First-principles data

bare amorphous Al2O3 surface, reaction AlCl3* + NH3(g) → AlCl3(NH3)* at a top Al atom (originally bonded to 3 O), 1.11 nm² cell
functional: RPBE//r²SCAN+rVV10
remark: not checked against measurements; a state may be metastable; one patch of a glass that a learned potential made
ligand-uptake reaction energy: -0.80 eV

fluorinated monoclinic ZrO2(-111), with 18.0 F per nm², reaction Zr(SCH3)3* + F* + CH3SH(g) → Zr(SCH3)4* + HF(g) at a top Zr atom (originally bonded to 6 F; already out on the surface, 6.4 Å from its lattice site), in a rebuilt form of the surface, 1.33 nm² cell
functional: ωB97M-V//r²SCAN+rVV10
remark: not checked against measurements; a state may be metastable; includes a rearrangement of the surface; the surface has many rebuilt forms, and lower ones may exist; the surface is metastable, as it has a lower form
ligand-uptake reaction energy: 0.80 eV

HfF4(100) with one added HfF4 unit, reaction Hf(C2H5)3* + F* + C2H6(g) → Hf(C2H5)4* + HF(g) at the added Hf atom (originally bonded to 6 F), 1.52 nm² cell
functional: ωB97M-V//r²SCAN+rVV10
remark: not checked against measurements
ligand-uptake reaction energy: 3.07 eV

amorphous ZrF4, reaction ZrI2* + F* + SiI4(g) → ZrI3* + SiFI3(g) at a top Zr atom (originally bonded to 6 F), 1.39 nm² cell
functional: HSE06-D3(BJ)//r²SCAN+rVV10
remark: not checked against measurements; one site of one small amorphous model
ligand-uptake reaction energy: 0.57 eV

sixfold-coordinated site on the α-AlF3 (01-12) surface, reaction Al* + F* + Sn(acac)2(g) → Al(acac)* + SnF(acac)(g) at a top Al atom (originally bonded to 6 F), 1.92 nm² cell
functional: ωB97M-V//r²SCAN+rVV10
remark: not checked against measurements
ligand-uptake reaction energy: -1.48 eV